Q: What does PBE give for the (11-20) surface plane of CuCoSbAs [P3m1] (5.7 Å film)?
A: The electronic DOS in a window of about ±0.2 eV centered on the Fermi energy is 0.738 states/eV per atom.

Task: estimate the LDA result for the (110) surface plane of Heusler SnNi2Li (4.2 Å film) (remark: doubtful).
Answer: electronic DOS in a window of about ±0.2 eV centered on the Fermi energy 0.477 states/eV per atom

Q: What does r2SCAN give for ordered W0.5Mo0.5 [Cmmm]?
A: The electronic DOS in a window of about ±0.2 eV centered on the Fermi energy is 0.480 states/eV per atom and the average electron speed at the Fermi level is 8.172 10⁵ m/s.

Task: estimate the PBEsol result for the (100) surface of MnGaGe [P4/nmm] (7.9 Å film).
Answer: electronic DOS in a window of about ±0.2 eV centered on the Fermi energy 0.524 states/eV per atom, spin polarization around the Fermi energy -13.14 % and largest atomic spin magnetic moment 2.915 Bohr magnetons

Q: What does LDA give for tetragonal Pt2Si?
A: The electronic DOS in a window of about ±0.2 eV centered on the Fermi energy is 0.253 states/eV per atom and the average electron speed at the Fermi level is 10.47 10⁵ m/s.

Q: What does RPBE give for FeNi [Cccm]?
A: The electronic DOS in a window of about ±0.2 eV centered on the Fermi energy is 0.940 states/eV per atom, the spin polarization around the Fermi energy is -66.40 % and the largest atomic spin magnetic moment is 2.664 Bohr magnetons.
When Fe0.5Ni0.5 (alloy, Fm-3m) is measured, the ordered moment is 2.54 μB (single crystal, for Fe, 300 K, disordered, neutron scattering).

Q: What does PBEsol give for the (11-20) surface of Si2CGe [R3m] (10.0 Å film) (remark: doubtful)?
A: The electronic DOS in a window of about ±0.2 eV centered on the Fermi energy is 0.337 states/eV per atom.

Task: estimate the revPBE result for a (0001)-oriented film of Au3La (about 7 Å thick).
Answer: electronic DOS in a window of about ±0.2 eV centered on the Fermi energy 0.351 states/eV per atom